First-principles data

* CdMgSSe2Zn (space group Cc): r2SCAN m_e* 0.17 m_0
* LiO4PZn (space group I-4): optB88-vdW+U m_e* 0.52 m_0
* CaCdS4Zn2 (space group Amm2): r2SCAN m_e* 0.20 m_0
* ordered InP0.8Sb0.2 (space group Imm2): r2SCAN m_e* 0.05 m_0
* AlSb3S2Se4 (space group Cm): PBEsol m_e* 0.49 m_0
* BeBrI3Na2 (space group Cm): r2SCAN m_e* 0.33 m_0
* Ge3S4Se4Si (space group Imm2): HSE06+D3(BJ) m_e* 0.30 m_0
* Al4PAsSb2 (space group Pmm2): MS1 (remark: doubtful) m_e* 0.33 m_0